First-principles data

According to HSE06-D3(BJ)//r2SCAN+rVV10, the reaction [C2H3O2]* + MoO2Cl2 → Cl* + [C2H3O2]MoO2Cl* at a full inhibitor layer of acetic acid (bound by AcOH + OH* → C2H3O2* + H2O; 5.7 per nm²) on OH-covered wurtzite CoO(0001) (5.7 bridging OH/nm²) as a model for the native oxide on Co (1.40 nm² cell) (remark: not checked against measurements; in the adsorbed product the ligand only bridges to the surface) has an adsorbed-product state energy with respect to the isolated reactants of -0.92 eV.
At the RPBE//rev-vdW-DF2 level, the elementary step chain-C6* → CCCC* + C2* over Rh(111) (chain-C6: a chain of bare carbon atoms) (remark: not checked against measurements) shows a reaction energy E_rxn, non-interacting separate adsorbates of 0.35 eV.
At the optB88-vdW//rev-vdW-DF2 level, the reaction SiCl* + H* → HCl* + Si* on W(110) (remark: not checked against measurements) shows a reaction energy E_rxn, non-interacting separate adsorbates of 1.67 eV.
At the rev-vdW-DF2 level, the surface reaction CCC_ads → C2_ads + C_ads on Si-terminated WSi₂(112) in the tetragonal phase (remark: not checked against measurements; the surface itself rearranges) shows a reaction energy E_rxn, non-interacting separate adsorbates of 0.92 eV.